Within r2SCAN, TiPtCo<sub>2</sub>Si<sub>4</sub> (space group Pm, No. 6) is found to have an average volume per atom of 13 Å³ per atom.

TaGe (space group F-43m) was studied in r2SCAN, where its average volume per atom equals 25 Å³ per atom.

Within r2SCAN, Lu<sub>2</sub>TiNbO<sub>7</sub> (space group Cm, No. 8) is found to have an average volume per atom of 15 Å³ per atom.

GeIrSi (space group Pnma) was studied in PET-OMat-S (machine-learned potential), where its average volume per atom equals 16 Å³ per atom.